| crystal | space group | system | method | result |
|---|---|---|---|---|
| CuSe8Tl5 | P-42m | - | PBE0 | calculated bandgap energy 0.83 eV |
| Al4Se3Te3 | P2/m | +0.5% biaxial strain parallel to (001) | LDA | electronic density of states near the Fermi level (within about 0.2 eV) 0.189 states/eV per atom |